Fe₅Ge₃ in P6₃/mcm, hexagonal, Co_Fe defect (8-fold site), 1 in every 20 substituted by DFT-PBEsol => DOS within ~0.4 eV of EF 0.947 states/eV per atom, spin polarization near EF -56.43 %, net μ_spin per cell 33.12 Bohr magnetons, maximum atom-resolved spin moment 2.027 Bohr magnetons
Hg2CuTi-type Mn₂CoGe, Zn_Co defect, 25% Zn-doped by DFT-PBEsol (remark: doubtful) => DOS within ~0.4 eV of EF 0.867 states/eV per atom, spin polarization near EF 41.70 %, net μ_spin per cell 11.68 Bohr magnetons, maximum atom-resolved spin moment 2.677 Bohr magnetons
Nb₄W₂C₅ in C2, monoclinic, N_C defect (site 4 of 5), 1 in every 15 substituted by DFT-PBEsol => DOS within ~0.4 eV of EF 0.406 states/eV per atom
TiFeO₄ in I4̄m2, tetragonal by DFT (LDA) => DOS within ~0.4 eV of EF 0.503 states/eV per atom, spin polarization near EF -57.41 %, maximum atom-resolved spin moment 2.472 Bohr magnetons
Ti₂MoWCo₆Pt₆ in I4̄2m, tetragonal by TM => DOS within ~0.4 eV of EF 0.763 states/eV per atom, spin polarization near EF -32.52 %, maximum atom-resolved spin moment 1.645 Bohr magnetons
ScAg8 in I4/mmm by r2SCAN+SOC => DOS within ~0.4 eV of EF 0.472 states/eV per atom
Sc₄AuAg₂In in R3̄m, rhombohedral, neutral V_Au defect, periodic cell with 32 atoms by DFT-PBEsol => DOS within ~0.4 eV of EF 0.974 states/eV per atom
calcium nickel nitride (CaNiN) in P4₂/mmc, tetragonal, Pd_Ni defect, 12.5% Pd-doped by HISS => DOS within ~0.4 eV of EF 0.252 states/eV per atom
HfNi6Sn in P4/mmm, Bi substituting for Sn, 1 in 4 by TM (remark: doubtful: the average over energy may be far from the value at the Fermi level itself, and can even change the other way) => DOS within ~0.4 eV of EF 0.499 states/eV per atom
Zr2CuS4 in I41/amd, neutral Cu vacancy, 28-atom cell by DFT-PBEsol => DOS within ~0.4 eV of EF 0.345 states/eV per atom
Ti₆IrPd in Pm3̄, cubic, Co_Ir defect, 1 in every 4 substituted by SG4 => DOS within ~0.4 eV of EF 1.363 states/eV per atom
IrNi6Ag5 in Immm by DFT-PBEsol => DOS within ~0.4 eV of EF 1.280 states/eV per atom, spin polarization near EF -28.38 %, maximum atom-resolved spin moment 0.518 Bohr magnetons
4H-silver by HSE12s => DOS within ~0.4 eV of EF 0.225 states/eV per atom
Pt₂Pd₉Cu in P4/mmm, tetragonal, Cd_Pd defect (site 4 of 4), 11.1% Cd-doped by r2SCAN+D3(BJ)-ATM+SOC => DOS within ~0.4 eV of EF 1.117 states/eV per atom
WMoPt₂ in Pm, monoclinic, Ta_Mo defect (next to 2 Mo, 8 Pt and 2 W), 1 in every 8 substituted by r2SCAN+SOC => DOS within ~0.4 eV of EF 0.734 states/eV per atom
Nb3B2 in P4/mbm, Pb substituting for Nb (12-fold site), 8.33% Pb by r2SCAN+SOC => DOS within ~0.4 eV of EF 0.356 states/eV per atom
MnFeCoNi in I4̄m2, tetragonal by DFT-r2SCAN => DOS within ~0.4 eV of EF 0.958 states/eV per atom, spin polarization near EF -42.29 %, maximum atom-resolved spin moment 3.272 Bohr magnetons
Ga3Al3N4As2 in P3m1 by DFT-HSE06 => DOS within ~0.4 eV of EF 0.072 states/eV per atom
Mg₃Ni₅O₈ in R3̄m, rhombohedral, Al_Ni defect (site 1 of 3), 1 in every 10 substituted by DFT-PBEsol (remark: not the ground state; doubtful: the cells may be in different spin or electronic states, so their differences needn't come from the stated change) => DOS within ~0.4 eV of EF 0.248 states/eV per atom, spin polarization near EF -80.52 %, net μ_spin per cell 17 Bohr magnetons
AgCuTl₂Cl₆ in I4/mmm, tetragonal by rMS-RPBEl => DOS within ~0.4 eV of EF 0.213 states/eV per atom
V₃Mo₅ in Im3̄m, cubic by DFT-r2SCAN => DOS within ~0.4 eV of EF 0.636 states/eV per atom
Ca₃LaY₃Te₈ in R3̄m, rhombohedral, Sc_Y defect, 1 in every 6 substituted by HSEsol => DOS within ~0.4 eV of EF 0.287 states/eV per atom
Mn2AlSi in P4/mmm by DFT-r2SCAN => DOS within ~0.4 eV of EF 0.674 states/eV per atom, spin polarization near EF -71.53 %, maximum atom-resolved spin moment 1.442 Bohr magnetons
Ti5NbC2N4 in P3m1, neutral Ti vacancy (site 4 of 5), 48-atom cell by DFT-HSE06 (remark: doubtful: the cells may differ in a second way, such as a distortion that only some of them made, so their differences needn't come from the stated change) => DOS within ~0.4 eV of EF 0.243 states/eV per atom